When C12H6N4O2S2 [P21/c] is calculated with r²SCAN+rVV10, the field gradient Vzz (O) is 13.7 ×10²¹ V/m², the field gradient's asymmetry (O) is 0.22, the quadrupole coupling size (O) is 8.50 MHz, the highest NQR line (O) is 2.52 MHz, the field gradient Vzz (S) is 16.7 ×10²¹ V/m² and the field gradient's asymmetry (S) is 0.49.
We ran r²SCAN+SOC on Ni8Sn [I4/mmm] and found that its magnetic anisotropy constant is -0.46 MJ/m³, its magnetic anisotropy energy is -0.037 meV per magnetic atom and its spin magnetisation is 0.50 T.